According to PET-MAD-S 1.6 (machine-learned potential), beta-ZrSi in Cmcm has a formation energy per atom of -0.99 eV atom⁻¹. When ZrSi (phase not stated) is measured, the formation enthalpy is -35.4 kcal/mol (298 K). According to PET-MAD-S 1.6 (machine-learned potential), Zr3Ru2Si4 in C2/m has a V/N of 16.4 A^3/atom. According to r2SCAN+D3(BJ), a sheet of HfSeHBr in R3m (1 layer) (remark: doubtful) has an E_vac − E_VBM of 6.41 eV. According to MS-B86bl, karrooite (MgTi2O5) has a calculated largest spacing between adjacent energy levels near the Fermi level of 3.222 eV and a calculated occupied-unoccupied gap of 3.222 eV. In the lab, it shows a band gap of 3.4 eV (pseudobrookite). According to HSE06 hybrid DFT, a neutral Mn vacancy defect (Vac_Mn) in rhombohedral La2MnIr3 in R-3m (24-atom cell, from the pure elements) (remark: doubtful: it includes the strain energy of another functional's geometry) has an E_f of 1.94 eV. According to DFT (PBEsol), the (100) surface plane of tetragonal CaRh2GaSi in I4mm (8.2 Å film) has a work function Φ of 4.20 eV. At the DFT (PBEsol) level, monoclinic Co3CuNi4 in P2/m shows a calculated band gap E_g of 0.00 eV. According to DFT (PBEsol), the (100) surface plane of orthorhombic CdAs2 in Pna21 (10.3 Å film) has an E_vac − E_VBM of 4.64 eV.